{"formula": "orthorhombic Zn₂CdMgSe₄", "sg": "Pmm2", "case": "neutral Se self-interstitial (Seᵢ), 32-atom supercell, referenced to the pure elements", "xc": "GGA-PBEsol", "E_form [eV]": 1.32}
{"formula": "monoclinic Al₂In₂PSb₃", "sg": "Cm", "xc": "PET-MAD-S 1.6 (machine-learned potential)", "formation energy per atom [eV/atom]": -0.28}
{"formula": "NpSeO₅", "case": "sheet", "xc": "r²SCAN", "largest on-site spin moment [Bohr magnetons]": 1.129}
{"formula": "monoclinic Lu₄Y₃LaO₁₂", "sg": "Pm", "xc": "r²SCAN", "remark": "doubtful: it includes the strain energy of another functional's geometry", "formation energy per atom [eV/atom]": -3.83}
{"formula": "trigonal NiMg₂O₃ (112̄0)", "sg": "P3̄m1", "case": "film thickness 4.5 Å", "xc": "rigid-ion Morse (force field)", "surface energy [J/m^2]": 2.07}
{"formula": "Ag2GeS2Te", "sg": "Imm2", "case": "(100) surface, 4.1 Å film", "xc": "optB88-vdW", "electron affinity [eV]": 4.00}
{"formula": "monoclinic W₂S₃Te", "sg": "P2/m", "case": "sheet, 3L", "xc": "rev-vdW-DF2", "remark": "doubtful", "valence band maximum below the vacuum level [eV]": 4.25}
{"formula": "tetragonal Pb₈Te (001)", "sg": "I4/mmm", "case": "film thickness 7.5 Å", "xc": "r2SCAN+SOC", "remark": "doubtful", "density of states N(E) averaged over approximately EF ± 0.2 eV [states/eV per atom]": 0.599}
{"formula": "tetragonal Co₄ZrP₂", "sg": "P4₂/mnm", "case": "neutral missing Zr atom (v_Zr), 28-atom supercell, referenced to the pure elements", "xc": "DFT-LDA", "remark": "doubtful: it includes the strain energy of another functional's geometry", "E_form [eV]": 4.31}
{"formula": "triclinic AlInCu₂SSe₃", "sg": "P1", "case": "Cl on the S site (Cl_S), 1/4 substitution", "xc": "HSE", "calculated maximum bandgap in the neighbourhood of the Fermi energy [eV]": 1.107, "calculated energy separation between the highest filled and lowest empty states [eV]": 0.000}
{"formula": "SrAuP", "sg": "P213", "case": "(001) surface, 6.5 Å film", "xc": "HISS", "electron affinity [eV]": 3.39}
{"formula": "tetragonal BiPd₅Mg₄", "sg": "P4/mmm", "xc": "r²SCAN", "density of states N(E) averaged over approximately EF ± 0.2 eV [states/eV per atom]": 0.357}
{"formula": "tetragonal CuPd₂Sc (100)", "sg": "I4/mmm", "case": "film thickness 10.1 Å", "xc": "GGA-PBEsol", "surface energy [J/m^2]": 1.82}
{"formula": "orthorhombic beryllium dibromide", "sg": "Ibam", "case": "Se on the Br site (Se_Br), 25% Se-doped", "xc": "r2SCAN+D3(BJ)", "remark": "doubtful", "relative variation of the volume per atom [%]": -4.724}
{"formula": "rhombohedral SiSbTe₃", "sg": "R3̄", "case": "sheet, 2L", "xc": "rVV10", "cleavage energy [J/m^2]": 0.39}
{"formula": "monoclinic Al₂GaIn₃N₆ (100)", "sg": "C2", "case": "film thickness 14.9 Å", "xc": "MS0", "calculated minimum direct band gap [eV]": 1.211}
{"formula": "tetragonal CuPd₂Zr", "sg": "I4/mmm", "xc": "r2SCAN+rVV10", "calculated bandgap [eV]": 0.00}
{"formula": "orthorhombic MgSrGe₃", "sg": "Cmcm", "xc": "GGA-PBEsol", "average volume per atom [Å³ per atom]": 22.9}
{"formula": "Zr5S2Se8", "sg": "C2/m", "case": "neutral Se vacancy (site 4 of 4), 30-atom cell", "xc": "mTASK", "remark": "doubtful: the moment doesn't fit the electron count, so bands are partly filled on this k-mesh", "net magnetic moment of the simulation cell (spin only) [Bohr magnetons]": 1.705, "largest on-site spin moment [Bohr magnetons]": 0.424}
{"formula": "monoclinic PtHf₂Ge₂ (010)", "sg": "C2/m", "case": "film thickness 4.0 Å", "xc": "GGA-PBEsol", "surface energy [J/m^2]": 1.78}
{"formula": "tetragonal NbGeAs", "sg": "P4/nmm", "case": "neutral Ge self-interstitial (Geᵢ), 24-atom supercell, referenced to the pure elements", "xc": "GAM", "remark": "doubtful: it includes the strain energy of another functional's geometry", "E_form [eV]": 4.54}
{"formula": "InSe", "sg": "Cm", "xc": "r2SCAN+D3(BJ)", "calculated bandgap [eV]": 0.82, "experiment": "InSe (γ, R3m): band gap = 1.25 eV (single crystal, 298 K, PL peak energy, exfoliated multilayer flake about 20 nm thick, photoluminescence)"}
{"formula": "monoclinic Rh₉Sc₂La", "sg": "C2/m", "xc": "GGA-PBEsol", "minimum optical phonon frequency ω_min at the Γ point (imaginary modes negative) [cm-1]": 26.40}
{"formula": "monoclinic Cu₂Ba₃Si₄", "sg": "C2/m", "case": "neutral Si on the Cu site (Si_Cu), supercell size: 27 atoms", "xc": "HSE", "density of states N(E) averaged over approximately EF ± 0.4 eV [states/eV per atom]": 0.351}